Relaxed structures from a DFT study of interstitial Zn near the interface of amorphous SiO2 on amorphous InGaZnO4 (model 2)

They can include metastable forms and reference structures, such as a clean host or a free molecule. Learned potentials proposed many of the starting structures, and made any amorphous part.

A periodic cell (Ga20In20O150Si35Zn21), relaxed in r2SCAN:
246
Lattice="11 0 0 0 11 0 0 0 26.7144" pbc="T T T"
O 4.771 3.177 0.001
In 0.017 9.029 0.011
In 8.489 5.891 0.148
O 3.514 9.042 0.08
Zn 9.053 1.165 0.229
O 7.035 1.512 0.186
Zn 10.763 3.517 0.595
O 7.243 4.034 0.587
O 6.703 6.964 0.718
O 6.803 9.535 0.879
Zn 5.939 0.242 1.004
O 9.771 10.529 0.953
Ga 2.566 10.5 1.064
Zn 2.688 7.553 1.203
O 9.73 7.766 1.206
O 4.25 0.028 1.748
Zn 2.377 2.523 1.732
O 3.983 6.233 1.668
O 9.583 2.418 1.779
O 1.465 9.155 1.777
O 1.065 4.059 1.989
O 1.649 0.818 2.123
O 9.14 5.336 2.103
In 8.502 9.229 2.213
Zn 10.736 6.595 2.349
Zn 10.597 0.711 2.416
In 7.932 3.454 2.569
In 5.743 6.67 2.573
O 1.518 6.834 2.925
O 3.541 3.297 2.989
In 2.858 5.23 3.143
O 6.64 1.984 3.285
O 7.507 7.649 3.409
Ga 4.604 10.24 3.412
O 8.969 10.817 3.483
O 6.787 5.084 3.633
Ga 1.693 8.589 3.604
O 3.596 8.723 3.658
O 6.404 10.184 3.726
In 0.077 3.588 3.758
Ga 8.527 6.006 3.827
Zn 4.876 2.373 3.982
Zn 1.962 0.824 4.222
O 0.19 1.618 4.205
O 3.913 0.607 4.439
Ga 7.402 0.67 4.374
O 9.173 4.105 4.38
O 4.46 6.237 4.424
O 10.096 6.799 4.396
O 0.973 10.008 4.578
O 1.586 4.65 5.01
Zn 10.1 0.075 5.1
Zn 6.941 8.686 5.082
Ga 5.782 5.157 5.314
Ga 3.774 7.696 5.454
O 1.865 7.789 5.532
O 8.67 1.381 5.581
O 4.656 3.616 5.567
O 5.066 9.005 5.934
Ga 2.823 3.586 5.995
In 0.324 6.33 6.032
O 8.388 9.597 6.021
O 6.704 6.802 6.087
O 6.221 1 6.171
O 2.378 1.788 6.163
In 4.379 0.055 6.447
In 9.032 3.287 6.364
O 7.073 4.301 6.443
Ga 1.165 9.507 6.417
O 0.002 10.969 6.874
O 9.587 5.375 7.075
O 4.049 6.678 7.095
Zn 7.893 0.469 7.219
Zn 6.153 2.725 7.235
O 2.742 9.928 7.242
Ga 0.89 1.515 7.284
O 10.935 3.075 7.254
Ga 7.784 5.897 7.296
Zn 5.62 7.789 7.498
O 10.969 8.383 7.469
Ga 9.162 8.936 7.506
O 2.886 4.039 7.77
O 8.071 2.329 8.094
O 1.154 6.127 8.131
Ga 3.007 5.813 8.297
O 8.325 7.522 8.352
O 4.511 0.707 8.514
Zn 10.954 4.559 8.502
Zn 3.378 2.404 8.688
O 8.489 10.253 8.688
O 1.671 1.372 8.948
O 5.579 3.134 9.039
O 6.979 5.616 9.041
O 5.48 8.899 8.986
Ga 0.721 7.834 9.167
In 3.587 9.842 9.153
O 2.577 7.912 9.607
Ga 8.606 2.774 9.785
Ga 8.585 6.298 9.835
Ga 5.649 4.718 9.932
Zn 9.931 10.813 9.909
O 10.077 1.706 10.011
O 9.375 4.526 10.015
O 3.906 5.545 9.994
In 7.155 9.19 10.127
O 10.432 6.936 10.191
In 5.299 1.46 10.425
Ga 0.829 2.171 10.354
O 0.298 9.436 10.368
O 1.127 4.035 10.458
O 3.602 2.671 10.631
O 3.457 10.76 11.029
O 7.459 2.2 11.16
Ga 3.417 7.266 11.182
Ga 2.878 4.236 11.254
Zn 10.911 5.283 11.266
O 7.96 7.371 11.27
O 6.133 10.706 11.319
O 8.788 10.045 11.419
O 5.128 7.873 11.697
O 6.074 4.809 11.768
O 0.975 1.342 11.946
In 9.893 8.323 11.867
In 1.555 10.359 11.869
O 2.57 5.963 12.208
In 7.709 0.49 12.517
O 2.663 8.599 12.457
In 4.548 9.74 12.524
Zn 7.016 3.425 12.722
In 6.463 6.635 12.701
O 10.717 6.466 12.799
O 2.849 3.556 12.974
Zn 1.383 7.403 13.356
O 0.177 9.17 13.439
O 6.253 1.824 13.538
In 1.55 2.166 13.8
O 8.53 4.054 13.818
Zn 9.479 5.744 13.997
O 1.794 0.079 14.085
In 3.139 5.154 14.222
O 8.026 6.998 14.191
O 5.202 10.513 14.244
O 8.151 10.694 14.313
O 10.634 2.571 14.377
O 5.009 6.294 14.378
Si 5.41 1.029 14.696
Si 0.707 10.08 14.727
O 3.941 1.736 14.922
Si 9.421 3.332 15.009
O 1.942 6.673 15.129
O 2.229 3.637 15.458
O 10.518 10.851 15.467
Si 8.982 10.373 15.622
Si 5.06 7.235 15.735
Si 7.958 7.578 15.727
O 3.875 8.32 15.709
O 1.358 9.112 15.837
O 9.968 4.708 15.869
O 6.431 8.042 15.922
O 9.003 8.77 15.92
O 8.413 2.524 15.953
O 6.127 1.187 16.148
Si 3.393 2.722 16.087
Si 2.361 7.906 16.129
O 4.652 3.686 16.432
Si 7.553 1.47 16.836
O 8.326 6.423 16.799
O 8.383 0.097 16.948
O 4.809 6.245 16.981
O 2.74 1.858 17.256
Si 9.481 5.402 17.303
Si 4.969 4.766 17.584
O 2.353 7.585 17.695
O 6.456 4.587 18.115
O 10.569 6.226 18.174
O 0.577 0.741 18.331
O 7.358 2.114 18.306
O 8.965 4.231 18.276
Si 1.877 1.715 18.594
O 3.892 4.532 18.75
Si 7.56 3.635 18.806
O 1.351 3.133 19.172
Si 2.551 7.848 19.275
O 9.882 9.678 19.29
Si 10.803 0.005 19.559
O 2.906 1.009 19.627
O 3.034 9.345 19.628
Si 10.853 6.502 19.773
O 3.662 6.872 19.897
O 1.138 7.458 19.941
Si 3.839 5.303 20.181
O 9.855 1.085 20.327
O 7.446 3.745 20.397
O 0.093 5.057 20.487
O 9.664 7.357 20.488
Si 2.586 10.662 20.464
Si 1.229 3.896 20.603
Si 9.278 8.929 20.642
O 0.985 10.582 20.598
O 5.246 5.174 20.902
O 2.62 4.636 20.99
O 7.683 9.012 20.978
Si 6.478 4.371 21.535
O 0.974 2.749 21.715
Si 9.362 0.557 21.79
O 9.822 9.951 21.84
O 7.742 0.515 21.869
O 3.25 10.829 21.903
Si 7.199 9.999 22.206
O 5.836 3.121 22.323
O 5.605 9.882 22.272
O 7.271 5.431 22.415
O 10.021 1.484 22.929
Si 4.386 10.633 23.017
Si 0.457 2.218 23.149
O 9.627 5.015 23.405
O 8.788 7.421 23.363
O 4.965 1.011 23.634
Si 8.27 5.894 23.589
Si 5.325 2.577 23.729
O 7.811 9.746 23.692
O 1.382 1.19 24.012
O 3.952 3.317 24.229
O 0.476 3.466 24.154
O 3.752 9.781 24.218
O 0.979 5.976 24.259
Si 8.859 8.696 24.364
Si 10.8 4.88 24.482
O 6.491 2.902 24.813
O 3.283 7.25 24.817
O 10.31 9.189 24.791
O 7.623 5.679 25.019
Si 3.993 8.627 25.315
Si 2.075 6.332 25.394
O 5.596 8.406 25.399
Si 1.21 1.246 25.639
Si 3.467 3.492 25.758
O 8.161 8.252 25.781
O 2.731 4.913 25.952
O 10.276 4.9 26.034
O 10.798 1.834 26.167
O 1.528 10.782 26.236
O 2.396 2.314 26.257
Si 6.397 2.973 26.434
Si 6.73 8.307 26.522
O 1.317 7.144 26.568

A periodic cell (Ga20In20O150Si35Zn21, charge +1, net moment 1 μB), relaxed in r2SCAN:
246
Lattice="11 0 0 0 11 0 0 0 26.7144" pbc="T T T"
In 8.433 5.813 0.107
In 0.006 9.034 0.051
O 3.528 9.062 0.132
Zn 9.039 1.162 0.234
O 7.003 1.47 0.184
Zn 10.749 3.513 0.607
O 7.249 3.974 0.553
O 6.714 6.922 0.732
O 6.804 9.492 0.909
Zn 5.902 0.177 0.964
O 9.756 10.542 0.989
Ga 2.553 10.521 1.089
Zn 2.686 7.572 1.231
O 9.738 7.795 1.273
Zn 2.369 2.545 1.728
O 3.97 6.243 1.691
O 4.238 0.048 1.784
O 9.569 2.415 1.802
O 1.455 9.175 1.808
O 1.04 4.078 2.016
O 9.1 5.332 2.106
O 1.633 0.842 2.155
In 8.502 9.227 2.25
Zn 10.727 6.563 2.343
Zn 10.58 0.719 2.441
In 7.913 3.447 2.579
In 5.742 6.656 2.581
O 3.513 3.309 3.015
O 1.498 6.836 2.954
In 2.845 5.243 3.174
O 6.627 2.013 3.367
Ga 4.583 10.263 3.45
O 7.484 7.647 3.452
O 8.959 10.811 3.534
Ga 1.642 8.597 3.626
O 6.775 5.077 3.655
O 3.549 8.756 3.7
In 0.067 3.593 3.78
Ga 8.512 5.997 3.836
O 6.381 10.193 3.764
Zn 4.846 2.396 4.019
Zn 1.94 0.82 4.235
O 0.181 1.629 4.262
Ga 7.391 0.668 4.404
O 9.165 4.078 4.409
O 4.465 6.257 4.412
O 10.077 6.763 4.432
O 3.881 0.627 4.475
O 0.938 10.009 4.622
Zn 10.102 0.085 5.145
O 1.55 4.637 5.082
Zn 6.904 8.687 5.11
Ga 5.754 5.158 5.336
Ga 3.741 7.721 5.428
O 8.638 1.335 5.648
O 4.602 3.641 5.614
O 1.814 7.781 5.556
O 5.037 9.023 5.962
Ga 2.787 3.59 6.09
In 0.276 6.334 6.096
O 8.332 9.564 6.103
O 6.688 6.77 6.153
O 6.173 0.982 6.252
O 2.397 1.773 6.268
In 9.03 3.248 6.394
O 7.057 4.255 6.429
In 4.305 0.094 6.498
Ga 1.119 9.465 6.462
O 10.988 10.938 6.934
O 4.004 6.668 7.005
O 9.593 5.319 7.127
Zn 7.848 0.398 7.277
Zn 6.136 2.709 7.268
Ga 7.778 5.823 7.322
O 2.705 9.91 7.271
Ga 0.909 1.455 7.37
O 10.894 2.982 7.365
Zn 5.561 7.773 7.484
O 10.915 8.312 7.493
Ga 9.113 8.873 7.57
O 2.798 4.069 7.866
O 8.03 2.295 8.119
O 1.129 6.118 8.199
Ga 3.014 5.888 8.298
O 8.324 7.431 8.427
O 4.433 0.651 8.605
Zn 0.101 4.464 8.569
O 8.402 10.151 8.774
Zn 3.347 2.482 8.868
O 5.413 3.06 9.042
O 1.665 1.412 9.06
O 7.181 5.321 9.061
O 5.447 8.766 9.052
In 3.562 9.765 9.169
Ga 0.716 7.795 9.261
O 2.628 7.821 9.595
O 4.193 5.753 9.748
Ga 8.588 2.717 9.79
Ga 8.743 6.165 9.813
Ga 5.676 4.661 9.902
Zn 9.885 10.572 9.992
O 9.93 1.511 10.149
O 9.481 4.399 10.084
O 0.503 9.517 10.092
In 7.118 8.945 10.239
Ga 0.661 2.026 10.443
O 10.5 6.896 10.405
In 5.25 1.354 10.478
O 1.048 3.886 10.55
O 3.653 2.678 10.904
Ga 3.762 7.133 11.032
O 7.372 2.167 11.116
O 3.523 10.665 11.078
O 8.015 7.117 11.232
O 6.153 10.612 11.308
Ga 2.646 4.008 11.547
Zn 10.792 5.074 11.492
O 8.783 9.723 11.499
O 5.976 4.768 11.735
O 5.389 7.835 11.757
In 1.598 10.156 11.774
O 0.864 1.12 11.999
O 3.007 5.77 12.114
In 9.717 7.933 12.35
O 2.8 8.387 12.347
In 7.753 0.43 12.351
In 4.582 9.625 12.612
Zn 6.848 3.36 12.72
In 6.772 6.408 12.769
O 10.979 6.156 13.049
Zn 1.7 7.026 13.134
O 2.077 3.702 13.293
O 0.231 9.119 13.253
O 6.131 1.737 13.408
O 8.079 4.553 13.68
In 1.102 1.835 13.916
O 10.386 3.207 13.927
O 8.229 7.517 13.902
O 2.069 10.804 13.944
In 3.926 4.826 13.989
O 8.599 0.279 14.127
O 5.229 10.495 14.297
O 5.409 6.373 14.377
Zn 0.764 4.729 14.578
Si 0.916 9.855 14.558
Si 5.409 1.034 14.696
Si 9.125 3.854 14.716
O 3.97 1.785 15.016
O 2.173 6.268 15.056
O 10.923 10.957 15.247
Si 9.306 10.716 15.42
Si 8.104 7.925 15.474
O 3.899 8.198 15.511
O 1.619 2.92 15.645
O 1.332 8.723 15.617
O 8.283 2.884 15.687
Si 5.264 7.347 15.68
O 9.13 9.135 15.699
O 9.973 4.889 15.781
O 6.55 8.301 15.779
Si 2.449 7.619 15.986
O 6.289 1.222 16.056
Si 3.127 2.624 16.119
O 3.961 4.067 16.244
O 8.428 6.762 16.541
Si 7.718 1.697 16.64
O 8.794 0.5 16.72
O 5.052 6.374 16.953
Si 9.418 5.652 17.153
O 3.05 1.893 17.531
Si 4.739 4.877 17.454
O 2.477 7.456 17.58
O 6.121 4.188 17.804
O 8.652 4.628 18.111
O 10.557 6.325 18.076
O 7.628 2.194 18.171
O 0.687 0.81 18.374
Si 7.426 3.72 18.629
Si 1.982 1.77 18.735
O 3.758 4.812 18.707
Si 2.558 7.918 19.139
O 1.419 3.205 19.217
O 9.853 9.783 19.25
O 2.967 9.463 19.366
Si 10.831 0.065 19.553
Si 10.845 6.587 19.677
O 1.126 7.554 19.77
O 2.898 1.08 19.875
O 3.649 7.069 19.953
O 7.283 3.839 20.214
Si 3.804 5.488 20.186
O 9.913 1.153 20.347
O 0.094 5.151 20.401
O 9.674 7.438 20.419
Si 2.567 10.609 20.458
Si 1.241 4.012 20.618
Si 9.282 9.005 20.604
O 0.969 10.532 20.589
O 5.224 5.313 20.866
O 2.61 4.793 21.01
O 7.696 9.066 20.974
Si 6.446 4.459 21.453
Si 9.394 0.608 21.796
O 0.97 2.893 21.756
O 9.833 9.997 21.824
O 7.773 0.557 21.901
O 3.223 10.502 21.9
Si 7.243 10.031 22.231
O 5.814 3.242 22.293
O 7.344 5.459 22.304
O 5.655 9.886 22.327
O 10.052 1.533 22.938
Si 4.384 10.605 23.001
Si 0.476 2.284 23.168
O 4.844 1.091 23.429
O 9.64 5.006 23.411
O 8.813 7.418 23.369
Si 8.277 5.889 23.546
Si 5.278 2.619 23.659
O 7.858 9.755 23.713
O 1.398 1.233 24.018
O 3.931 3.364 24.223
O 0.497 3.494 24.223
O 0.959 6.017 24.292
O 3.831 9.874 24.32
Si 8.88 8.682 24.381
Si 10.798 4.905 24.507
O 6.443 2.822 24.781
O 3.249 7.317 24.831
O 10.324 9.178 24.829
O 7.585 5.646 24.955
Si 2.066 6.372 25.416
O 5.595 8.37 25.44
Si 4.002 8.659 25.359
Si 1.209 1.271 25.646
Si 3.458 3.527 25.756
O 8.171 8.208 25.793
O 2.739 4.955 25.963
O 10.257 4.915 26.058
O 10.789 1.837 26.186
O 2.381 2.356 26.277
O 1.534 10.811 26.256
Si 6.373 2.926 26.402
Si 6.744 8.27 26.54
O 1.311 7.161 26.609
O 4.762 3.187 26.708

A periodic cell (Ga20In20O150Si35Zn21, charge +1, net moment 1 μB), relaxed in r2SCAN:
246
Lattice="11 0 0 0 11 0 0 0 26.7144" pbc="T T T"
In 0.01 9.035 0.05
In 8.435 5.811 0.103
O 3.532 9.064 0.131
Zn 9.041 1.162 0.233
O 7.007 1.468 0.186
Zn 10.753 3.513 0.607
O 7.252 3.973 0.551
O 6.715 6.92 0.729
O 6.811 9.49 0.908
Zn 5.906 0.174 0.965
O 9.76 10.543 0.988
Ga 2.557 10.523 1.089
Zn 2.69 7.574 1.232
O 9.743 7.796 1.274
Zn 2.371 2.546 1.728
O 3.973 6.245 1.691
O 4.242 0.048 1.784
O 9.572 2.415 1.801
O 1.458 9.177 1.807
O 1.042 4.08 2.015
O 9.102 5.333 2.103
O 1.637 0.844 2.154
Zn 10.731 6.562 2.341
In 8.507 9.228 2.25
Zn 10.583 0.72 2.44
In 7.916 3.448 2.578
In 5.745 6.657 2.58
O 3.515 3.311 3.015
O 1.501 6.838 2.954
In 2.848 5.245 3.174
O 6.629 2.015 3.367
O 7.487 7.648 3.451
Ga 4.585 10.265 3.45
O 8.961 10.813 3.534
Ga 1.643 8.598 3.626
O 6.777 5.078 3.654
O 3.551 8.757 3.7
In 0.07 3.594 3.78
Ga 8.514 5.998 3.834
O 6.383 10.194 3.764
Zn 4.848 2.398 4.019
Zn 1.942 0.822 4.235
O 0.183 1.63 4.261
Ga 7.394 0.669 4.403
O 9.168 4.08 4.408
O 4.467 6.259 4.412
O 10.08 6.764 4.431
O 3.883 0.629 4.475
O 0.939 10.011 4.621
Zn 10.103 0.087 5.144
O 1.553 4.639 5.081
Zn 6.906 8.688 5.109
Ga 5.756 5.16 5.336
Ga 3.743 7.723 5.428
O 8.639 1.337 5.647
O 4.605 3.643 5.614
O 1.816 7.783 5.555
O 5.039 9.025 5.961
Ga 2.789 3.592 6.089
In 0.277 6.336 6.095
O 8.334 9.565 6.101
O 6.689 6.773 6.153
O 6.175 0.984 6.252
O 2.398 1.776 6.266
In 9.031 3.25 6.394
O 7.058 4.257 6.429
In 4.308 0.096 6.498
Ga 1.121 9.467 6.461
O 10.989 10.94 6.934
O 4.005 6.67 7.005
O 9.593 5.322 7.127
Zn 7.849 0.401 7.277
Zn 6.138 2.711 7.269
Ga 7.778 5.825 7.323
O 2.707 9.912 7.27
Ga 0.911 1.458 7.368
O 10.896 2.985 7.363
Zn 5.561 7.775 7.485
O 10.916 8.314 7.492
Ga 9.114 8.876 7.569
O 2.8 4.072 7.865
O 8.031 2.298 8.119
O 1.129 6.121 8.199
Ga 3.014 5.89 8.297
O 8.325 7.434 8.429
O 4.434 0.653 8.605
Zn 0.101 4.466 8.568
O 8.404 10.155 8.772
Zn 3.349 2.485 8.868
O 5.415 3.061 9.043
O 1.667 1.415 9.057
O 7.18 5.325 9.061
O 5.447 8.767 9.053
In 3.561 9.768 9.169
Ga 0.716 7.797 9.261
O 2.628 7.823 9.593
O 4.192 5.754 9.749
Ga 8.588 2.72 9.79
Ga 8.741 6.168 9.815
Ga 5.676 4.662 9.902
Zn 9.889 10.575 9.988
O 9.932 1.514 10.146
O 9.48 4.401 10.084
O 0.507 9.521 10.09
In 7.12 8.947 10.236
Ga 0.663 2.029 10.44
O 10.499 6.9 10.406
In 5.248 1.354 10.481
O 1.048 3.89 10.546
O 3.652 2.681 10.905
Ga 3.761 7.135 11.031
O 7.375 2.168 11.118
O 3.524 10.67 11.078
O 8.013 7.119 11.234
O 6.155 10.611 11.308
Ga 2.646 4.012 11.546
Zn 10.793 5.077 11.489
O 8.786 9.726 11.495
O 5.977 4.769 11.734
O 5.387 7.834 11.758
In 1.598 10.161 11.775
O 0.863 1.123 11.996
O 3.001 5.776 12.112
O 2.799 8.393 12.346
In 7.756 0.431 12.35
In 9.71 7.935 12.352
In 4.585 9.626 12.609
Zn 6.841 3.36 12.721
In 6.768 6.408 12.772
O 10.975 6.156 13.05
Zn 1.693 7.036 13.13
O 2.068 3.709 13.289
O 0.23 9.116 13.251
O 6.128 1.734 13.406
O 8.069 4.548 13.69
In 1.099 1.84 13.913
O 10.376 3.201 13.918
O 8.226 7.516 13.907
O 2.054 10.813 13.948
In 3.909 4.842 13.998
O 8.557 0.225 14.141
O 5.209 10.498 14.299
O 5.405 6.377 14.382
Zn 0.751 4.735 14.567
Si 0.905 9.858 14.559
Si 5.4 1.037 14.694
Si 9.12 3.845 14.716
O 3.964 1.797 15.009
O 2.172 6.274 15.049
O 10.901 10.952 15.245
Si 9.29 10.692 15.432
Si 8.101 7.912 15.483
O 3.896 8.205 15.514
O 1.611 2.926 15.642
O 1.327 8.728 15.616
O 8.29 2.864 15.686
Si 5.259 7.352 15.685
O 9.137 9.11 15.725
O 9.972 4.879 15.779
O 6.549 8.301 15.786
Si 2.445 7.624 15.983
O 6.277 1.224 16.055
Si 3.12 2.629 16.117
O 3.949 4.074 16.248
O 8.41 6.736 16.541
Si 7.709 1.686 16.642
O 8.775 0.48 16.728
O 5.037 6.382 16.959
Si 9.416 5.64 17.153
O 3.044 1.89 17.524
Si 4.745 4.878 17.451
O 2.466 7.453 17.576
O 6.14 4.197 17.762
O 8.668 4.607 18.117
O 10.551 6.326 18.071
O 7.616 2.187 18.171
O 0.684 0.81 18.374
Si 7.422 3.716 18.618
Si 1.98 1.769 18.731
O 3.791 4.792 18.724
Si 2.552 7.916 19.135
O 1.421 3.206 19.214
O 9.853 9.782 19.25
O 2.962 9.46 19.363
Si 10.829 0.066 19.554
Si 10.84 6.586 19.673
O 1.122 7.551 19.769
O 2.898 1.078 19.87
O 3.646 7.066 19.942
O 7.252 3.847 20.198
Si 3.806 5.489 20.194
O 9.911 1.153 20.349
O 0.089 5.148 20.396
O 9.671 7.437 20.417
Si 2.566 10.609 20.455
Si 1.237 4.012 20.614
Si 9.281 9.004 20.604
O 0.969 10.535 20.589
O 5.213 5.332 20.904
O 2.603 4.797 21.008
O 7.695 9.066 20.974
Si 6.441 4.463 21.456
Si 9.395 0.606 21.798
O 0.969 2.892 21.753
O 9.833 9.995 21.825
O 7.774 0.556 21.905
O 3.225 10.502 21.896
Si 7.243 10.03 22.233
O 5.819 3.24 22.295
O 7.361 5.451 22.296
O 5.656 9.886 22.327
O 10.055 1.532 22.94
Si 4.384 10.604 22.999
Si 0.479 2.283 23.167
O 4.844 1.089 23.428
O 9.651 5.005 23.409
O 8.819 7.416 23.367
Si 8.286 5.885 23.541
Si 5.28 2.617 23.66
O 7.859 9.751 23.714
O 1.401 1.232 24.017
O 3.935 3.364 24.224
O 0.504 3.493 24.223
O 0.967 6.017 24.293
O 3.83 9.872 24.317
Si 8.884 8.679 24.38
Si 10.806 4.904 24.507
O 6.446 2.817 24.782
O 3.257 7.315 24.834
O 10.326 9.177 24.829
O 7.59 5.641 24.949
Si 2.072 6.372 25.418
O 5.6 8.375 25.439
Si 4.006 8.66 25.359
Si 1.212 1.271 25.645
Si 3.462 3.526 25.756
O 8.175 8.202 25.791
O 2.744 4.954 25.966
O 10.262 4.915 26.057
O 10.792 1.837 26.184
O 2.384 2.355 26.277
O 1.537 10.811 26.255
Si 6.376 2.923 26.402
Si 6.749 8.269 26.539
O 1.316 7.161 26.609
O 4.765 3.184 26.709

A periodic cell (Ga20In20O150Si35Zn21, charge +2), relaxed in r2SCAN:
246
Lattice="11 0 0 0 11 0 0 0 26.7144" pbc="T T T"
O 4.756 3.19 0
In 0 9.033 0.032
In 8.431 5.822 0.101
O 3.521 9.062 0.127
Zn 9.033 1.166 0.231
O 7.002 1.481 0.186
Zn 10.75 3.517 0.597
O 7.244 3.986 0.56
O 6.715 6.928 0.735
Zn 5.889 0.178 0.932
O 6.794 9.494 0.906
O 9.751 10.541 0.979
Ga 2.548 10.518 1.082
Zn 2.682 7.572 1.226
O 9.733 7.79 1.258
Zn 2.372 2.546 1.721
O 3.964 6.248 1.703
O 4.234 0.05 1.775
O 9.58 2.422 1.817
O 1.455 9.172 1.811
O 1.044 4.086 2.006
O 9.1 5.338 2.11
O 1.629 0.843 2.151
In 8.5 9.222 2.233
Zn 10.731 6.565 2.326
Zn 10.582 0.711 2.426
In 7.912 3.456 2.573
In 5.74 6.659 2.581
O 3.488 3.301 3.045
O 1.488 6.836 2.974
In 2.837 5.243 3.175
O 6.629 2.021 3.367
Ga 4.579 10.268 3.438
O 7.477 7.652 3.454
O 8.965 10.799 3.528
Ga 1.644 8.6 3.625
O 6.774 5.082 3.663
O 3.55 8.761 3.722
In 0.057 3.582 3.752
Ga 8.511 6.007 3.833
O 6.373 10.192 3.777
Zn 4.849 2.397 4.019
Zn 1.942 0.82 4.216
O 0.188 1.629 4.274
Ga 7.404 0.662 4.37
O 9.17 4.086 4.413
O 4.458 6.256 4.43
O 10.065 6.783 4.443
O 3.876 0.629 4.47
O 0.938 10.007 4.63
Zn 10.114 0.092 5.138
O 1.536 4.631 5.093
Zn 6.893 8.687 5.109
Ga 5.754 5.156 5.337
Ga 3.74 7.718 5.445
O 8.631 1.324 5.634
O 4.608 3.638 5.628
O 1.815 7.781 5.575
O 5.034 9.018 5.995
Ga 2.787 3.587 6.086
In 0.284 6.328 6.071
O 8.314 9.56 6.116
O 6.683 6.768 6.173
O 6.159 0.985 6.265
O 2.411 1.768 6.295
In 9.025 3.236 6.376
O 7.059 4.253 6.439
In 4.292 0.099 6.49
Ga 1.12 9.465 6.466
O 10.985 10.937 6.947
O 3.995 6.669 7.042
O 9.588 5.325 7.141
Zn 7.832 0.385 7.25
Zn 6.126 2.706 7.258
Ga 7.766 5.811 7.333
O 2.699 9.914 7.287
Ga 0.913 1.453 7.378
O 10.874 2.965 7.381
Zn 5.559 7.77 7.5
O 10.918 8.315 7.515
Ga 9.12 8.868 7.561
O 2.789 4.061 7.869
O 8.037 2.284 8.111
O 1.121 6.121 8.226
Ga 3.003 5.868 8.315
O 8.319 7.439 8.449
Zn 0.054 4.493 8.511
O 4.443 0.629 8.613
O 8.42 10.158 8.771
Zn 3.355 2.474 8.863
O 5.414 3.049 9.042
O 1.666 1.427 9.077
O 7.16 5.322 9.09
O 5.429 8.686 9.123
In 3.572 9.751 9.168
Ga 0.724 7.801 9.266
O 2.635 7.814 9.625
Ga 8.614 2.712 9.765
O 4.125 5.684 9.822
Ga 8.737 6.163 9.814
Ga 5.659 4.637 9.923
Zn 9.928 10.593 9.945
O 9.506 4.406 10.066
O 0.531 9.531 10.106
O 9.955 1.526 10.191
In 7.164 8.948 10.193
O 10.5 6.92 10.437
In 5.256 1.333 10.473
Ga 0.687 2.073 10.458
O 1.107 3.911 10.643
O 3.677 2.667 10.917
O 7.393 2.162 11.094
Ga 3.774 7.144 11.051
O 3.56 10.676 11.08
O 7.997 7.109 11.229
O 6.187 10.589 11.297
Zn 10.813 5.1 11.465
O 8.823 9.726 11.475
Ga 2.742 4.043 11.558
O 5.917 4.721 11.78
O 5.379 7.795 11.845
In 1.627 10.206 11.768
O 0.908 1.172 12.02
O 3.046 5.809 12.206
In 7.794 0.429 12.304
In 9.697 7.95 12.326
O 2.808 8.426 12.344
In 4.622 9.635 12.606
Zn 6.893 3.323 12.689
In 6.76 6.363 12.759
O 0 6.135 13.065
Zn 1.605 7.167 13.086
O 0.266 9.071 13.266
O 6.108 1.733 13.38
O 2.287 3.718 13.364
O 8.082 4.511 13.678
In 1.152 1.86 13.931
O 10.429 3.238 13.918
O 8.251 7.431 13.877
O 2.06 10.824 13.949
O 8.553 0.253 14.113
In 3.657 5.086 14.153
O 5.19 10.501 14.317
O 5.389 6.189 14.426
Zn 0.662 4.79 14.559
Si 0.912 9.873 14.56
Si 5.401 1.044 14.681
Si 9.131 3.826 14.716
O 3.966 1.817 14.996
O 2.103 6.301 15.098
O 10.89 10.96 15.218
Si 8.122 7.88 15.436
Si 9.279 10.688 15.394
O 3.916 8.114 15.456
O 1.362 8.777 15.644
O 9.141 9.096 15.633
O 8.331 2.82 15.674
O 1.615 2.946 15.654
Si 5.282 7.278 15.674
O 6.55 8.246 15.663
O 9.945 4.881 15.784
O 6.273 1.248 16.042
Si 2.452 7.66 16.016
Si 3.131 2.647 16.105
O 3.974 4.122 16.16
O 8.415 6.757 16.546
Si 7.715 1.662 16.636
O 8.747 0.426 16.709
O 5.109 6.367 16.989
Si 9.398 5.642 17.168
O 3.079 1.965 17.535
Si 4.748 4.867 17.454
O 2.526 7.494 17.595
O 6.084 4.103 17.809
O 8.607 4.619 18.098
O 10.548 6.303 18.079
O 7.649 2.163 18.163
O 0.711 0.818 18.355
Si 7.414 3.678 18.637
Si 1.994 1.789 18.73
O 3.718 4.822 18.662
O 1.409 3.212 19.216
Si 2.577 7.931 19.17
O 9.875 9.79 19.231
O 2.994 9.468 19.4
Si 10.846 0.077 19.539
Si 10.847 6.589 19.681
O 1.131 7.554 19.753
O 2.923 1.092 19.853
O 3.659 7.056 19.963
O 7.296 3.793 20.22
Si 3.804 5.471 20.165
O 9.922 1.164 20.326
O 0.1 5.158 20.411
O 9.678 7.449 20.406
Si 2.583 10.635 20.467
Si 1.239 4.011 20.623
Si 9.288 9.018 20.587
O 0.985 10.557 20.579
O 5.243 5.268 20.788
O 7.7 9.08 20.949
O 2.621 4.779 21
Si 6.446 4.435 21.445
Si 9.396 0.618 21.776
O 0.976 2.892 21.758
O 9.841 10.008 21.803
O 7.775 0.566 21.875
O 3.225 10.553 21.913
Si 7.243 10.042 22.21
O 5.793 3.236 22.293
O 7.327 5.449 22.296
O 5.654 9.898 22.308
O 10.048 1.538 22.924
Si 4.394 10.613 23.009
Si 0.47 2.284 23.169
O 9.627 5.01 23.406
O 8.789 7.42 23.354
O 4.868 1.084 23.467
Si 8.261 5.89 23.539
Si 5.277 2.622 23.671
O 7.859 9.765 23.692
O 1.39 1.235 24.021
O 3.923 3.36 24.227
O 0.483 3.495 24.222
O 0.948 6.018 24.292
O 3.829 9.863 24.311
Si 8.869 8.684 24.366
Si 10.784 4.907 24.502
O 6.444 2.848 24.786
O 3.24 7.311 24.833
O 10.318 9.169 24.812
O 7.574 5.653 24.952
Si 2.055 6.368 25.416
O 5.587 8.363 25.438
Si 3.995 8.653 25.354
Si 1.202 1.27 25.647
Si 3.451 3.526 25.759
O 8.162 8.22 25.783
O 2.727 4.952 25.968
O 10.246 4.917 26.056
O 10.783 1.838 26.19
O 2.376 2.351 26.283
O 1.522 10.807 26.254
Si 6.369 2.939 26.406
Si 6.738 8.272 26.535
O 1.302 7.157 26.613
